Q: What does HSE12s give for the Mg-Cu-Zn compound MgCu2Zn4 (I4/mmm)?
A: The near-Fermi-level density of states (DOS, window half-width ≈ 0.2 eV) is 0.264 states/eV per atom.

Q: What does DFT-r2SCAN give for neutral antisite Mo on the vanadium sublattice (site 1 of 2) in vanadium rhenium molybdenum sulfide V2ReMoS8 (Pmm2) (24-atom cell)?
A: The near-Fermi-level density of states (DOS, window half-width ≈ 0.4 eV) is 0.194 states/eV per atom.

Q: What does DFT (LDA) give for the palladium copper selenide Pd3CuSe6 (R3)?
A: The near-Fermi-level density of states (DOS, window half-width ≈ 0.4 eV) is 0.449 states/eV per atom.

Task: estimate the DFT-r2SCAN result for a (11-20) slab of Co-Au-Al compound CoAu3Al6 (P3m1) (4.2 Å film).
Answer: workfunction 4.60 eV

Q: What does DFT-PBEsol give for a (001) film of Sc2GaSn3 (about 8 Å thick (on the ordered crystal's own axes), with Al for the outermost Sn) (remark: doubtful)?
A: The near-Fermi-level density of states (DOS, window half-width ≈ 0.2 eV) is 1.125 states/eV per atom.

Task: estimate the HISS result for a (11-20) slab of lanthanum lutetium scandium oxide La2LuScO6 (P-6m2) (5.6 Å film).
Answer: electron affinity χ 1.21 eV

Q: What does DFT-r2SCAN give for substitutional vanadium on the Nb site in Nb-Ni compound Nb2Ni7 (C2/m) (25% V)?
A: The unit-cell edge length a is 4.496 Å, the mean dopant-site bond length (CN = 16) is 2.756 Å and the per-atom volume change ΔV/V0 is -1.607 %.

Task: estimate the vdW-DF-cx result for a (001) slab of magnesium tungsten nitride Mg3WN3 (Cmcm) (11.1 Å film) (remark: doubtful: it includes the strain energy of another functional's geometry).
Answer: E_surf 1.35 J m-2